r2SCAN meta-GGA predicts that an In atom (bonded to 6 O; to 5 O without the defect; 2.52 Å from the defect) at interstitial H (charge +1; as a hydroxyl; nearest metals Ga at 2.5 Å, In at 2.5 Å, Ga at 2.7 Å, In at 2.7 Å and Ga at 3.0 Å) in amorphous In-Ga oxide (In:Ga = 3:1) (remark: not checked against measurements; a learned potential made the glass; includes a lasting rearrangement of the glass; without the cell's charged background, about 0.2 eV higher per unit of positive charge; with the core hole its sign may differ) has an In 1s BE shift (initial state only) vs. mean In BE of the defect-free film of 0.51 eV and an initial-state In 1s core-level binding energy shift relative to the same atom in the defect-free structure of 0.30 eV.